DFT results

Compound & Functional & Remark & Activation barrier from reactants adsorbed at infinite separation [eV] \\
\hline
the reaction N(CH3)2* + O* → CH3NCH2* + OH* on Ru(0001) & rev-vdW-DF2 & this method missed its lab check & 1.37 \\